{"formula": "SrPb3S4", "sg": "R-3m", "xc": "DFT (r2SCAN)", "density [g/cm³]": 6.44, "energy above competing phases [meV/atom]": 13, "cohesive energy [eV/atom]": 3.87}
{"formula": "SnTeS", "sg": "P21/c", "xc": "r2SCAN+rVV10", "density [g/cm³]": 4.72, "energy above competing phases [meV/atom]": 89, "cohesive energy [eV/atom]": 3.29}
{"formula": "TiAlLiO4", "sg": "Imma", "xc": "DFT (r2SCAN)", "density [g/cm³]": 3.55, "energy above competing phases [meV/atom]": 40, "cohesive energy [eV/atom]": 6.12}
{"formula": "In2CuSe4", "sg": "I-4", "xc": "DFT (r2SCAN)", "density [g/cm³]": 5.48, "energy above competing phases [meV/atom]": 56, "cohesive energy [eV/atom]": 3.20, "states at Fermi level [per eV per atom]": 0.71}